Calculated properties

Calculations on H interstitial near the interface of noncrystalline SiO2 on noncrystalline InGaZnO4 (model 2) (z = 4.0 Å into a-SiO2 (z = 0 at interface 2), nearest bonded atoms 1 O at q = +1 and 1 Si at q = -1) with DFT (r2SCAN) (remark: one site in one model; its depth differs with its charge; the same calculation in HSE06 missed its lab check) yield a defect effective U parameter centered on charge state 0 of -2.97 eV.
With CCSD(T)//ωB97X-D3(BJ), we obtain for gaseous Ru(OH)4 (name: tetrahydroxoruthenium) (remark: not checked against measurements) a vertical IE of 9.06 eV, an adiabatic IE of 8.69 eV, a VEA of 0.43 eV, an adiabatic electron affinity (AEA) of 2.69 eV and a VDE (anion) of 3.16 eV.